We ran HSE06 on AsIn2PS6 in Imm2 and found that its energy of mixing from InPS3 and InAsS3 in the Immm structure is 1.293 meV/atom.